DFT results

the Rh$_2$Si (001) surface in Pnma, #62 (11.1 Å film) was studied in GGA-PBEsol, where its density of states within about 0.2 eV of the Fermi level equals 0.778 states/eV per atom.

Within LDA+U, the Co$_2$TbB$_2$ (100) surface in I4/mmm, #139 (3.5 Å film) (remark: not the ground state) is found to have a density of states within about 0.2 eV of the Fermi level of 1.110 states/eV per atom, a spin polarisation near the Fermi level of -34.73 % and a largest spin moment on one atom of 5.957 μB.

Within HSE, SnTi$_2$N in R3m, #160 is found to have a density of states within about 0.2 eV of the Fermi level of 0.441 states/eV per atom and a mean Fermi velocity of 4.896 10⁵ m/s.

the ZnCuAuHf (110) surface in F$\bar{4}$3m, #216 (4.5 Å film) was studied in DFT-LDA, where its density of states within about 0.2 eV of the Fermi level equals 0.627 states/eV per atom.

Within LDA (VWN), Ni$_2$CoFe$_2$ in R$\bar{3}$m, #166 is found to have a density of states within about 0.2 eV of the Fermi level of 1.314 states/eV per atom, a spin polarisation near the Fermi level of -49.72 % and a largest spin moment on one atom of 2.376 μB.

Within GGA-PBEsol, the Co$_2$Ti$_2$Y (100) surface in I4/mmm, #139 (8.2 Å film) is found to have a density of states within about 0.2 eV of the Fermi level of 1.244 states/eV per atom.

Within GGA-PBEsol, the NiCo$_2$Rh (110) surface in P4mm, #99 (7.2 Å film) is found to have a density of states within about 0.2 eV of the Fermi level of 1.380 states/eV per atom, a spin polarisation near the Fermi level of -49.98 % and a largest spin moment on one atom of 1.888 μB.

the CoZr$_2$Ge (001) surface in P2$_1$/m, #11 (6.9 Å film) was studied in r2SCAN+rVV10, where its density of states within about 0.2 eV of the Fermi level equals 0.846 states/eV per atom.

the Pt$_2$RhB (100) surface in Pmmn, #59 (6.9 Å film) was studied in GGA-PBEsol, where its density of states within about 0.2 eV of the Fermi level equals 0.826 states/eV per atom.

Within HSE, the (11-20) surface of AuCu2InSn4 in P-3m1 (10.8 Å film) is found to have a density of states within about 0.2 eV of the Fermi level of 0.353 states/eV per atom.

The (110) surface of Co4Ga3Ge in P4/mmm (4.0 Å film) was studied in DFT-LDA, where its density of states within about 0.2 eV of the Fermi level equals 1.373 states/eV per atom, its spin polarisation near the Fermi level equals -35.05 % and its largest spin moment on one atom equals 0.549 μB.

Within r²SCAN, the (110) surface of TiNbWAl in P4mm (11.5 Å film) is found to have a density of states within about 0.2 eV of the Fermi level of 0.683 states/eV per atom.

Within r²SCAN, the (101) surface of Ta3WMn2 in P4/mmm (11.7 Å film) is found to have a density of states within about 0.2 eV of the Fermi level of 0.565 states/eV per atom, a spin polarisation near the Fermi level of 6.81 % and a largest spin moment on one atom of 4.126 μB.

Within r2SCAN+SOC, the Pt$_2$TiZrSi$_2$ (010) surface in Pmc2$_1$, #26 (22.3 Å film) is found to have a density of states within about 0.2 eV of the Fermi level of 0.427 states/eV per atom.

Within vdW-DF-C09, the Cu$_5$Pt$_4$Co (001) surface in P$\bar{1}$, #2 (11.3 Å film) is found to have a density of states within about 0.2 eV of the Fermi level of 0.939 states/eV per atom, a spin polarisation near the Fermi level of -49.83 % and a largest spin moment on one atom of 1.892 μB.

Within r²SCAN, BiTaTi$_2$ in P4/mmm, #123 is found to have a density of states within about 0.2 eV of the Fermi level of 0.763 states/eV per atom and a mean Fermi velocity of 3.346 10⁵ m/s.